Task: estimate the HSE06 on r2SCAN geometries result for an O atom (bonded to 1 In and 2 Ga at 1.84 to 2.12 Å) in amorphous ternary oxide containing indium and gallium in a mole ratio of 3 to 1 (defect-free, quenched sample 6) (remark: such values missed their lab check; a learned potential made the glass).
Answer: electric quadrupole coupling constant C_Q of the O-17 nucleus 4.67 MHz

Q: What does LAK on r2SCAN geometries give for an O atom (bonded to 3 Ga; 2.83 Å from the defect) at an O vacancy with one H 2.9 Å away (charge -1; as H on metal; the missing O was bonded to 3 Ga; the metals nearest to the vacant site are Ga at 1.3 Å, Ga at 1.6 Å, Ga at 2.6 Å, Ga at 3.5 Å and Ga at 3.5 Å) in amorphous form of Ga₂O₃ (remark: such values missed their lab check; a learned potential made the glass; metals trap two of the electrons)?
A: The electric quadrupole coupling constant C_Q of the O-17 nucleus is 5.06 MHz.

Task: estimate the r2SCAN result for an O atom (bonded to 2 In and 2 Zn at 1.96 to 2.21 Å) in amorphous oxide with a metal composition of In:Ga:Zn = 3:1:1 (defect-free, quenched sample 5) (remark: such values missed their lab check; a learned potential made the glass).
Answer: electric quadrupole coupling constant C_Q of the O-17 nucleus 1.83 MHz and asymmetry parameter η of the electric field gradient tensor 0.23

Q: What does r2SCAN give for an O atom (bonded to 4 In at 2.13 to 2.42 Å) in amorphous In-Zn oxide (In:Zn = 2:1) (defect-free, quenched sample 8) (remark: such values missed their lab check; a learned potential made the glass)?
A: The electric quadrupole coupling constant C_Q of the O-17 nucleus is 1.89 MHz and the asymmetry parameter η of the electric field gradient tensor is 0.39.

Task: estimate the r2SCAN result for an O atom (bonded to 4 Zn at 1.91 to 2.07 Å) in amorphous In-Ga-Zn oxide (In:Ga:Zn = 2:1:3) (defect-free, quenched sample 4) (remark: such values missed their lab check; a learned potential made the glass; the sign means little, as η is near 1).
Answer: electric quadrupole coupling constant C_Q of the O-17 nucleus -1.43 MHz and asymmetry parameter η of the electric field gradient tensor 0.90

Q: What does r2SCAN give for an O atom (bonded to 1 In, 1 Ga and 1 Zn; to 2 In, 1 Ga and 1 Zn without the defect; 2.88 Å from the defect) at an O vacancy (charge 0; the missing O was bonded to 2 In, 1 Ga and 1 Zn; nearest metals In at 1.7 Å, Ga at 1.8 Å, In at 2.7 Å, Zn at 2.7 Å and Ga at 3.6 Å) in amorphous oxide with a metal composition of In:Ga:Zn = 3:1:2 (remark: such values missed their lab check; a learned potential made the glass)?
A: The electric quadrupole coupling constant C_Q of the O-17 nucleus is 3.01 MHz and the asymmetry parameter η of the electric field gradient tensor is 0.78.

Task: estimate the HSE06 on r2SCAN geometries result for an O atom (bonded to 2 In and 2 Zn at 1.95 to 2.35 Å) in amorphous ternary oxide containing indium and zinc in a mole ratio of 1 to 1 (defect-free, quenched sample 6) (remark: such values missed their lab check; a learned potential made the glass).
Answer: electric quadrupole coupling constant C_Q of the O-17 nucleus -1.71 MHz

Task: estimate the r2SCAN result for an O atom (bonded to 3 Zn; 3.14 Å from the defect) at an O vacancy (charge 0; the missing O was bonded to 1 Ga and 3 Zn; nearest metals Zn at 1.6 Å, Ga at 1.6 Å, Zn at 2.4 Å, Zn at 2.4 Å and Ga at 3.2 Å) in amorphous ternary oxide containing gallium and zinc in a mole ratio of 1 to 5 (remark: such values missed their lab check; a learned potential made the glass).
Answer: electric quadrupole coupling constant C_Q of the O-17 nucleus 4.00 MHz and asymmetry parameter η of the electric field gradient tensor 0.50

Q: What does HSE06 on r2SCAN geometries give for an O atom (bonded to 3 In and 1 Zn at 2.05 to 2.30 Å) in amorphous In-Zn oxide (In:Zn = 5:1) (defect-free, quenched sample 7) (remark: such values missed their lab check; a learned potential made the glass)?
A: The electric quadrupole coupling constant C_Q of the O-17 nucleus is -3.98 MHz.

Task: estimate the HSE06 on r2SCAN geometries result for an O atom (bonded to 4 Zn; 3.70 Å from the defect) at interstitial H (charge +1; as a hydroxyl; nearest metals Zn at 2.4 Å, Zn at 2.6 Å, Ga at 2.6 Å, In at 2.8 Å and Ga at 2.8 Å) in amorphous oxide with a metal composition of In:Ga:Zn = 1:1:2 (remark: such values missed their lab check; a learned potential made the glass).
Answer: electric quadrupole coupling constant C_Q of the O-17 nucleus 1.95 MHz

Q: What does r2SCAN give for an O atom (bonded to 2 Ga and 1 Zn; 2.65 Å from the defect) at an O vacancy (charge +2; the missing O was bonded to 2 In, 1 Ga and 1 Zn; nearest metals In at 2.3 Å, In at 2.5 Å, Ga at 2.5 Å, Zn at 2.5 Å and In at 3.3 Å) in amorphous oxide with a metal composition of In:Ga:Zn = 1:2:1 (remark: such values missed their lab check; a learned potential made the glass)?
A: The electric quadrupole coupling constant C_Q of the O-17 nucleus is 5.18 MHz and the asymmetry parameter η of the electric field gradient tensor is 0.49.

Task: estimate the r2SCAN result for an O atom (bonded to 3 Ga; 2.68 Å from the defect) at interstitial H (charge -1; as H on metal; nearest metals Zn at 1.6 Å, Ga at 1.8 Å, Ga at 2.7 Å, Ga at 2.8 Å and Ga at 2.8 Å) in amorphous ternary oxide containing gallium and zinc in a mole ratio of 5 to 1 (remark: such values missed their lab check; a learned potential made the glass; usually not the lowest form at this charge).
Answer: electric quadrupole coupling constant C_Q of the O-17 nucleus 5.74 MHz and asymmetry parameter η of the electric field gradient tensor 0.19

Task: estimate the r2SCAN result for an O atom (bonded to 1 In and 2 Ga; 3.93 Å from the defect) at interstitial H (charge -1; as a hydroxyl; nearest metals Ga at 2.5 Å, Ga at 2.6 Å, In at 2.8 Å, Ga at 2.8 Å and Ga at 3.6 Å) in amorphous oxide with a metal composition of In:Ga:Zn = 1:4:1 (remark: such values missed their lab check; a learned potential made the glass; metals trap two of the electrons, and in HSE06 such forms are almost never as stable as charge +1).
Answer: electric quadrupole coupling constant C_Q of the O-17 nucleus 3.37 MHz and asymmetry parameter η of the electric field gradient tensor 0.70

Q: What does HSE06 on r2SCAN geometries give for an O atom (bonded to 3 Ga at 1.86 to 1.94 Å) in amorphous ternary oxide containing indium and gallium in a mole ratio of 1 to 2 (defect-free, quenched sample 6) (remark: such values missed their lab check; a learned potential made the glass)?
A: The electric quadrupole coupling constant C_Q of the O-17 nucleus is 6.12 MHz.

Task: estimate the LAK on r2SCAN geometries result for an O atom (bonded to 2 Ga and 2 Zn; to 2 Ga and 1 Zn without the defect; 3.47 Å from the defect) at an O vacancy (charge +2; the missing O was bonded to 4 Zn; nearest metals Zn at 1.9 Å, Zn at 2.0 Å, Zn at 2.2 Å, Zn at 2.5 Å and Zn at 3.4 Å) in amorphous oxide with a metal composition of In:Ga:Zn = 1:1:4 (remark: such values missed their lab check; a learned potential made the glass; includes a lasting rearrangement of the glass).
Answer: electric quadrupole coupling constant C_Q of the O-17 nucleus -3.48 MHz

Q: What does HSE06 on r2SCAN geometries give for an O atom (bonded to 3 In; 1.84 Å from the defect) at interstitial H (charge +1; as a hydroxyl; nearest metals In at 2.5 Å, In at 2.6 Å, In at 2.7 Å, In at 2.7 Å and Ga at 3.2 Å) in amorphous ternary oxide containing indium and gallium in a mole ratio of 2 to 1 (remark: such values missed their lab check; a learned potential made the glass)?
A: The electric quadrupole coupling constant C_Q of the O-17 nucleus is 4.54 MHz.

Q: What does r2SCAN give for an O atom (bonded to 4 In at 2.12 to 2.36 Å) in amorphous form of In₂O₃ (defect-free, quenched sample 6) (remark: such values missed their lab check; a learned potential made the glass)?
A: The electric quadrupole coupling constant C_Q of the O-17 nucleus is 1.70 MHz and the asymmetry parameter η of the electric field gradient tensor is 0.57.

Q: What does r2SCAN give for an O atom (bonded to 2 In and 2 Zn; 3.11 Å from the defect) at an O vacancy (charge 0; the missing O was bonded to 2 In and 2 Zn; nearest metals In at 1.8 Å, In at 1.9 Å, Zn at 2.0 Å, Zn at 2.6 Å and Ga at 3.7 Å) in amorphous oxide with a metal composition of In:Ga:Zn = 5:1:6 (remark: such values missed their lab check; a learned potential made the glass)?
A: The electric quadrupole coupling constant C_Q of the O-17 nucleus is 2.20 MHz and the asymmetry parameter η of the electric field gradient tensor is 0.26.

Q: What does LAK on r2SCAN geometries give for an O atom (bonded to 2 In and 1 Zn; to 3 In and 1 Zn without the defect; 2.72 Å from the defect) at interstitial H (charge -1; as H on metal; nearest metals In at 1.9 Å, In at 2.0 Å, Zn at 2.5 Å, In at 3.0 Å and In at 3.6 Å) in amorphous In-Ga-Zn oxide (In:Ga:Zn = 10:1:1) (remark: such values missed their lab check; a learned potential made the glass; usually not the lowest form at this charge)?
A: The electric quadrupole coupling constant C_Q of the O-17 nucleus is 2.95 MHz.

Task: estimate the r2SCAN result for an O atom (bonded to 4 In; 3.28 Å from the defect) at an O vacancy (charge 0; the missing O was bonded to 3 In and 1 Ga; nearest metals Ga at 1.6 Å, In at 2.1 Å, In at 2.3 Å, In at 2.6 Å and In at 3.2 Å) in amorphous ternary oxide containing indium and gallium in a mole ratio of 1 to 1 (remark: such values missed their lab check; a learned potential made the glass; the sign means little, as η is near 1).
Answer: electric quadrupole coupling constant C_Q of the O-17 nucleus 2.89 MHz and asymmetry parameter η of the electric field gradient tensor 0.99

Q: What does LAK on r2SCAN geometries give for an O atom (of a hydroxyl; neighbours Ga at 1.88 Å (which has 4 O), Zn at 2.03 Å (4 O); H at 0.985 Å; 0.99 Å from the defect) at interstitial H (charge -1; as a hydroxyl; nearest metals Zn at 2.2 Å, Zn at 2.4 Å, Ga at 2.4 Å, Zn at 2.7 Å and Zn at 2.8 Å) in amorphous oxide with a metal composition of In:Ga:Zn = 1:3:6 (remark: such values missed their lab check; a learned potential made the glass; metals trap two of the electrons, and in HSE06 such forms are almost never as stable as charge +1; includes a lasting rearrangement of the glass)?
A: The electric quadrupole coupling constant C_Q of the O-17 nucleus is -5.85 MHz and the asymmetry parameter η of the electric field gradient tensor is 0.48.

Q: What does LAK on r2SCAN geometries give for an O atom (bonded to 4 Zn; 3.86 Å from the defect) at interstitial H (charge -1; as a hydroxyl; nearest metals Ga at 2.4 Å, Ga at 2.6 Å, Zn at 2.6 Å, Zn at 2.8 Å and Zn at 3.0 Å) in amorphous ternary oxide containing gallium and zinc in a mole ratio of 1 to 2 (remark: such values missed their lab check; a learned potential made the glass; metals trap two of the electrons, and in HSE06 such forms are almost never as stable as charge +1)?
A: The electric quadrupole coupling constant C_Q of the O-17 nucleus is 1.24 MHz.

Q: What does r2SCAN give for an O atom (bonded to 3 Ga; 3.65 Å from the defect) at an O vacancy (charge +2; the missing O was bonded to 1 In and 2 Ga; nearest metals Ga at 1.7 Å, Ga at 2.3 Å, In at 2.5 Å, Ga at 3.0 Å and Ga at 3.2 Å) in amorphous ternary oxide containing indium and gallium in a mole ratio of 1 to 5 (remark: such values missed their lab check; a learned potential made the glass)?
A: The electric quadrupole coupling constant C_Q of the O-17 nucleus is 6.07 MHz and the asymmetry parameter η of the electric field gradient tensor is 0.29.

Task: estimate the LAK on r2SCAN geometries result for an O atom (of a hydroxyl; neighbours Ga at 1.93 Å (which has 5 O), Zn at 2.18 Å (5 O), Zn at 2.24 Å (5 O); H at 0.971 Å; 0.97 Å from the defect) at interstitial H (charge +1; as a hydroxyl; nearest metals Ga at 2.3 Å, Zn at 2.6 Å, Zn at 2.6 Å, Ga at 3.0 Å and Zn at 3.3 Å) in amorphous ternary oxide containing gallium and zinc in a mole ratio of 2 to 1 (remark: such values missed their lab check; a learned potential made the glass).
Answer: electric quadrupole coupling constant C_Q of the O-17 nucleus -5.73 MHz and asymmetry parameter η of the electric field gradient tensor 0.60